Calculated properties

HSE06 gives Mn substituting for Ga in ordered Ga₀.₁₂₅Al₀.₈₇₅N (Cm) (alloy with ordered site occupancies) (remark: this method missed its lab check on levels) an emission width at 300 K (electron capture at charge 0) of 0.65 eV.
r2SCAN ΔSCF predicts that an In atom (neighbours O at 2.18, 2.20, 2.21, 2.26 and 2.47 Å; H at 1.78 Å; nearest metal Zn at 3.24 Å; 1.78 Å from the defect) at an O vacancy holding two H (charge 0; as two H on metals; the missing O was bonded to 1 In, 1 Ga and 1 Zn; nearest metals Zn at 2.1 Å, Ga at 2.2 Å, In at 2.6 Å, Ga at 2.8 Å and Zn at 3.1 Å) in amorphous In-Ga-Zn-O (In:Ga:Zn = 1:4:1) (remark: not checked against measurements; a learned potential made the glass) has a core-level In 3d binding-energy shift (relative to its element's mean in the defect-free film) of -0.27 eV.
LAK on r2SCAN geometries predicts that a Zn atom (bonded to 4 O; 2.94 Å from the defect) at an O vacancy with one H 2.4 Å away (charge -1; as H on metal; the missing O was bonded to 1 In and 2 Zn; the metals nearest to the vacant site are Zn at 1.5 Å, Zn at 1.6 Å, In at 2.4 Å, Zn at 2.8 Å and Zn at 2.9 Å) in amorphous In-Ga-Zn-O (In:Ga:Zn = 5:1:6) (remark: such values missed their lab check; a learned potential made the glass; it may ionize in a larger cell; metals trap two of the electrons, and in HSE06 such forms are almost never as stable as charge +1) has a quadrupole coupling C_Q of ⁶⁷Zn of 24.5 MHz.
HSE06 on r2SCAN geometries predicts that an O atom (bonded to 1 Ga and 2 Zn at 1.81 to 1.93 Å) in amorphous oxide of Ga and Zn in the atomic ratio 1:2 (defect-free, melt-quenched sample 6) (remark: such values missed their lab check; a learned potential made the glass; the sign means little, as η is near 1) has a quadrupole coupling C_Q of ¹⁷O of 4.32 MHz.
HSE06-D3(BJ)//r2SCAN+rVV10 gives the reaction GaCH3(g) + H* → GaH(CH3)* (insertion in a surface bond) at a surface Ge atom next to Ge on hydrogen-terminated Si(001)-2×1 surface (computational cell spanning 2.36 nm^2) (remark: not checked against measurements) an adsorption energy before reaction (negative if bound) of -0.81 eV and a reaction energy (from the separated reactants to the product) of -1.56 eV.
HSE06 gives Be substituting for Dy in cubic Dy₂O₃ (Wyckoff site 8a, coordination number 6 with O ligands, mean distance 2.28 Å, each chemical potential equal to the energy per atom of the pure element) (remark: the guest's 4f shell is frozen; not checked against measurements) a formation energy with Fermi level in mid gap of 5.16 eV, a most stable charge with Fermi level in mid gap of -1 e and a formation energy with Fermi level at valence band top (charge -1) of 7.89 eV.
r2SCAN predicts that a Zn atom (with a share of the trapped electrons; neighbours O at 1.92, 2.05 and 2.29 Å; nearest metal Ga at 2.33 Å; 4.18 Å from the defect) at interstitial H (charge -1; as a hydroxyl; nearest metals Zn at 2.4 Å, Zn at 2.4 Å, Zn at 2.5 Å, Zn at 2.6 Å and Ga at 2.7 Å) in amorphous oxide of Ga and Zn in the atomic ratio 1:1 (remark: a learned potential made the glass; metals trap two of the electrons; includes a lasting rearrangement of the glass) has a gain of s electrons in the atom's sphere (relative to the same atom without the defect) of 0.10.
r2SCAN+rVV10//rev-vdW-DF2 gives the decomposition of surface-bound SiH₃Cl to surface-bound SiH₃ and Cl on Si-terminated TaSi₂(101̄2) bearing an Cl precoverage of 9.2 per nm² (periodic surface cell of 1.53 square nanometres) (remark: the same calculation in rev-vdW-DF2 missed its lab check on clean surfaces' barriers; the surface itself rearranges; the layer rearranges into a higher form than its reference, and a lower one may exist; an adsorbed state may be short-lived; the layer has a lower arrangement that the search missed; the barrier may be too high, as the path starts above the reactants' lowest state; counts from the reactant's rearranged layer; the top may be too high, as its layer is in a higher form than the reactant's; may include a further rebuilding of the surface; the layer is metastable) a reverse activation barrier from the separately adsorbed products of 1.40 eV.
binary-encounter-Bethe (BEB) theory on G0W0 levels//ωB97X-D3(BJ) predicts that gaseous Ni(MeCp)H (name: hydrido(methylcyclopentadienyl)nickel) (remark: not checked against measurements) has a total electron-impact ionization cross section at 10 eV of 0.373 Å², a total electron-impact ionization cross section at 12 eV of 1.23 Å², a total electron-impact ionization cross section at 15 eV of 2.98 Å², a total electron-impact ionization cross section at 20 eV of 6.58 Å², a total electron-impact ionization cross section at 30 eV of 12.0 Å² and a total electron-impact ionization cross section at 50 eV of 16.7 Å².
RPBE//rev-vdW-DF2 predicts that CH₃OH(ads) → CH₂OH(ads) + H(ads) on Mo(321) at a Cl precoverage of 7.2 nm⁻² (periodic surface cell of 1.11 square nanometres) (remark: not checked against measurements) has a reaction energy (each species adsorbed separately) of 0.43 eV.
rev-vdW-DF2 predicts that the band of the wag of BH2 bonded to two Si (one mode per cell) at the reacting site after the step B2H6(g) → BH3* + BH3(g) (at the two atoms of one dimer (bare Si and bare Si)) on H/Si₀.₂₅Ge₀.₇₅(001)-(2×1) (covered except at the reacting site) (slab model with a cell area of 2.5 nm²) (remark: not checked against measurements; the product may have lower forms) has an infrared intensity (per cell, field normal to the surface) of 2.0 km/mol.
HSE06 on r2SCAN geometries gives an O atom (bonded to 3 Ga; 2.88 Å from the defect) at an O vacancy (charge +2; the missing O was bonded to 3 Ga; nearest metals Ga at 1.9 Å, Ga at 1.9 Å, Ga at 2.0 Å, Ga at 3.1 Å and Ga at 3.2 Å) in amorphous Ga2O3 (remark: such values missed their lab check; a learned potential made the glass) a quadrupole coupling C_Q of ¹⁷O of 5.80 MHz.
r2SCAN gives a Ga atom (bonded to 5 O; 3.79 Å from the defect) at an O vacancy with one H 2.3 Å away (charge -1; as H on metal; the missing O was bonded to 2 In and 1 Zn; the metals nearest to the vacant site are In at 1.6 Å, In at 1.8 Å, Zn at 2.3 Å, Zn at 2.8 Å and Zn at 3.3 Å) in amorphous In-Ga-Zn oxide (In:Ga:Zn = 2:1:2) (remark: such values missed their lab check; a learned potential made the glass; metals trap two of the electrons, and in HSE06 such forms are almost never as stable as charge +1) a quadrupole coupling C_Q of ⁷¹Ga of -18.6 MHz and a field-gradient asymmetry η of 0.83.
ωB97M-V/C-PCM//B3LYP-D4 gives the aqueous Hf(OH)F₂-OHf(OH)₃ + H₂O₂ reaction (Hf–O cleaved, etchant O–O bond preserved, HfO₂ cluster model) (extra explicit waters: 3, etchant: 1 M, path: new group binds to the metal first) (remark: this method missed its lab check; includes the metal's uptake of water; the metal may hold too few waters; forms with a further bridge, which can be much lower, were left out) a Gibbs energy of the reactant complex relative to the separated reactants (25 °C) of -145.6 kJ/mol, a Gibbs energy of the first transition state relative to the separated reactants (Hf-O forms, 25 °C) of -115.6 kJ/mol, a Gibbs energy of the first intermediate relative to the separated reactants (with the bond whole and a new group other than water on the metal, 25 °C) of -170.4 kJ/mol, a Gibbs energy of the second intermediate relative to the separated reactants (with the bond whole and a new group other than water on the metal, 25 °C) of -190.8 kJ/mol, a Gibbs energy of the third transition state relative to the separated reactants (Hf-O breaks, 25 °C) of -116.6 kJ/mol and a Gibbs energy of the product complex relative to the separated reactants (25 °C) of -144.0 kJ/mol.
PBEsol on r2SCAN geometries predicts that Pd diffusion by exchange with a vacancy in HfN (Fm3̄m) (replacing hafnium, with a hafnium-site vacancy as its partner) (remark: not checked against measurements) has a solute-vacancy binding energy (positive if they attract) of 0.09 eV.
RPBE gives Cu transport along the Σ7 symmetric tilt grain boundary of fcc Rh (boundary plane (321), tilt axis [1̄11]) (remark: the same calculation in r2SCAN missed its lab check) an energy of the substitutional Cu above the most stable state of Cu there of 0.00 eV, an energy of the pair of substitutional Cu and a vacancy on Rh sites above the most stable state of Cu there of 0.90 eV and an energy of the Cu interstitial or interstitialcy above the most stable state of Cu there of 0.84 eV.
TASK on r2SCAN geometries gives Te-substituted diamond (Fd-3m, Te/(Te+C) = 1.56%, Te content 2.8×10²¹ cm⁻³) (neutral dopants in a periodic supercell, lattice constants fixed at the undoped r2SCAN values, 3m site symmetry, without SOC) (remark: not checked against measurements; another form is close in energy, and other methods may prefer it; one dopant per cell can't show mixed charge states) a number of free carriers per dopant in the host's bands of 0.00.
optB86b-vdW on r2SCAN geometries gives Na diffusion by exchange with a vacancy in NbAl₃ (I4/mmm) (replacing aluminum, with an aluminum-site vacancy as its partner) (remark: the same calculation in r2SCAN missed its lab check; an upper bound) an activation energy of diffusion at a fixed vacancy concentration of 1.26 eV.
HSE06 (partly with r2SCAN force constants) + T-matrix predicts that vanadium substituting for Al in alpha-Al₂O₃ (defect charge of +2) (remark: not checked against measurements; the defect's scattering is probably a little low; a charged defect's resonance can depend on the cell's size) has a lowest resonant phonon-scattering frequency (sharp or broad, from the scattering phase shifts) of 6.0 THz.
ωB97M-V/SMD//B3LYP-D4 predicts that the Si-O bond of Si(OH)₂-O in the Si(OH)₂O(SiH₂O)₃ ring broken by aqueous H₃PO₄ plus H₃O⁺, as a cluster model of SiO₂ (3 additional explicit water molecules, 1 M preassociated etchant, associative pathway) (remark: this method missed its lab check) has an electronic energy of the reactant complex relative to the separated reactants of -51.4 kJ/mol, an electronic energy of the first transition state relative to the separated reactants (Si-O forms and H transfer) of -18.7 kJ/mol, an electronic energy of the first intermediate relative to the separated reactants (adduct) of -33.0 kJ/mol, an electronic energy of the second transition state relative to the separated reactants (H transfer) of -17.3 kJ/mol, an electronic energy of the second intermediate relative to the separated reactants (adduct) of -25.0 kJ/mol and an electronic energy of the third transition state relative to the separated reactants (Si-O breaks and 2 H transfers) of -4.8 kJ/mol.
LAK on r2SCAN geometries gives an In atom (neighbours O at 2.11, 2.19, 2.19, 2.24, 2.24, 2.38 and 2.51 Å; nearest metal Ga at 3.19 Å; 3.24 Å from the defect) at interstitial H (charge +1; as a hydroxyl; nearest metals Ga at 2.3 Å, Ga at 2.4 Å, In at 2.5 Å, Ga at 3.0 Å and In at 3.0 Å) in amorphous oxide of In and Ga in the atomic ratio 1:2 (remark: such values missed their lab check, which had only other elements; a learned potential made the glass) a quadrupole coupling C_Q of ¹¹⁵In of 264 MHz and a field-gradient asymmetry η of 0.44.
r2SCAN+rVV10 predicts that Pca2₁ HfO₂ with Si on 3.12% and Ce on 3.12% of the cation sites (fully relaxed Hf₃₀SiCeO₆₄ supercell, one special quasi-random structure) (remark: not checked against measurements) has a mean optical permittivity of 4.77.
HSE06 predicts that V_As near the In₀.₅Al₀.₅As/In₀.₅Ga₀.₅As(001) interface, with the In₀.₅Al₀.₅As pseudomorphic (z = 5.1 Å into In₀.₅Al₀.₅As, with z = 0 at interface 1, site surrounded by 2 Al and 2 In nearest neighbours) (remark: one site in one model; one charge is only metastable; includes a wider rearrangement of the stack; this method missed its lab check) has a transition level above valence band of In0.5Ga0.5As (-1/-2) of 1.31 eV, a transition level below conduction band of In0.5Ga0.5As (-1/-2) of -0.79 eV, a transition level above valence band of In0.5Al0.5As (-1/-2) of 1.53 eV and a transition level below conduction band of In0.5Al0.5As (-1/-2) of -0.20 eV.
PW6B95-D3(BJ)//ωB97X-D3(BJ) predicts that the gas-phase ligand exchange Rh(EtCp)(cod) + AlH3 → RhH(cod) + AlH2(EtCp) (cod: 1,5-cyclooctadiene) (remark: not checked against measurements) has a reaction enthalpy at 298 K of 112.8 kJ/mol.